According to r2SCAN meta-GGA, Ru3Pt2 (C2/m) has a DOS at EF of 1.07 per eV per atom.
According to r2SCAN meta-GGA, Mn3Ir (Pmmn) has a DOS at EF of 0.55 per eV per atom.
At the r2SCAN meta-GGA level, Zn₂Ag₃Cu₃ (Amm2, no. 38) shows a DOS at EF of 0.25 per eV per atom.
According to r2SCAN meta-GGA, SnCu₄Ti (F4̄3m, no. 216) has a DOS at EF of 0.39 per eV per atom.
At the r2SCAN meta-GGA level, ZnCuSrGe₂ (I4̄m2, no. 119) shows a DOS at EF of 0.22 per eV per atom.
At the r2SCAN meta-GGA level, Li3CeU2S6 (C2/m) shows a DOS at EF of 0.12 per eV per atom.
According to r2SCAN meta-GGA, ZnNa₂K₃F₉ (P3̄m1, no. 164) has a DOS at EF of 0.80 per eV per atom.
According to r2SCAN meta-GGA, La4IrPd2 (C2/m) has a DOS at EF of 0.75 per eV per atom.